Task: estimate the r2SCAN+rVV10 result for a free-standing (111) slab of polar orthorhombic (Pca21) Hf0.5Zr0.5O2 with 5 cation layers (polar axis c, Hf and Zr in alternate planes, in-plane lattice relaxed, with areas as cut, with 1 × (OH⁻ added on the positive face and H⁺ added on the negative face) per 45 Å² cell) (remark: the same calculation in HSE06 missed its lab check; sensitive to the arrangement of H; the k-mesh can miss a band edge).
Answer: IE from the bulk valence band edge (P⁺ face) 6.58 eV and IP (bulk VBM, P⁻ surface) 6.47 eV

Task: estimate the one-shot HSE06 on r2SCAN+rVV10 orbitals and geometries result for a free-standing (-111) film of 3 cation layers cut from monoclinic (P21/c) HfO2 (in-plane lattice relaxed, with areas as cut, bare) (remark: this method missed its lab check; the k-mesh can miss a band edge).
Answer: bulk-referenced ionization potential (average of the two surfaces) 8.01 eV

Task: estimate the r2SCAN+rVV10 result for a free-standing (011) slab of polar orthorhombic (Pca21) ZrO2 with 4 cation layers (polar axis c, with 1 × (OH⁻ added on the positive face and H⁺ added on the negative face) per 38 Å² cell) (remark: not checked against measurements; sensitive to the arrangement of H; the k-mesh can miss a band edge).
Answer: ionization energy at the positive polar face 6.99 eV, ionisation energy at the polarisation's negative face 5.95 eV, P+ surface electron affinity 2.97 eV, electron affinity (negative polarization face) 1.92 eV and calculated band-gap energy (counting any surface states) 4.0 eV